First-principles data

crystal & system & theory & remark & binding-energy shift of the B 1s photoemission peak from its position in the defect-free material [eV] & final-state contribution to the B 1s core-level shift relative to the perfect crystal [eV] \\
\hline
hexagonal BN & antisite boron on the nitrogen sublattice, at the measured lattice, charge 0, atom: B with 3 B at 1.60 Å, part of the defect & r²SCAN ΔSCF & such values missed their lab check, which had only other elements; less sure, as charge may have moved towards the hole & -4.00 & -0.62 \\